{"compound": "α-Al2O3", "space_group": "R-3c", "system": "defect pair of a Ca-on-Al substitution and a Hf-on-Al substitution, charge +1, spin 1/2, about C1 symmetry, nucleus: Al with 6 O at 1.79 to 2.18 Å, 2.18 Å from the atom with the most spin", "method": "HSE06 hybrid DFT", "remark": "the isotropic part lacks core polarization", "principal ²⁷Al hyperfine value (smallest in size) [MHz]": -21.9, "principal ²⁷Al hyperfine value (middle in size) [MHz]": -23.2, "principal ²⁷Al hyperfine value (largest in size) [MHz]": -23.7}